According to HSE06 on r2SCAN+rVV10 geometries, the 180° domain wall on (100) in tetragonal Pb0.667Ca0.333TiO3 (one random arrangement of 180 sites) (remark: not checked against measurements; the walls aren't all flat; may not be converged with the cell's length) has a mean barrier for the wall to move one step, held flat of 176 mJ/m².